Simulation summary

Formula; Case; Functional; Remark; Calculated mean energy of the lowest minority-spin impurity band in the gap (above the valence band edge) [eV]; Calculated bottom of the lowest minority-spin impurity band in the gap (above the valence band edge) [eV]; Calculated top of the lowest minority-spin impurity band in the gap (above the valence band edge) [eV]; Occupation of the lowest in-gap minority-spin impurity band [%]; Share on N of the lowest minority-spin impurity band in the gap [%]; Fraction of the lowest minority-spin in-gap impurity band localized on the neighbors of N [%]
1.3×10²¹ cm⁻³ N-doped SiC (polytype 4H, P63mc, Si-site dopant fraction 2.78%); ordered neutral k-site dopants, 4 C neighbors, undoped-host lattice (r2SCAN), site sym. m, w/o SOC; TASK on r2SCAN geometries; "not checked against measurements; another form is close in energy, and other methods may prefer it; the valence band edge is ill-defined"; 0.27; -0.18; 0.65; 100; 17; 28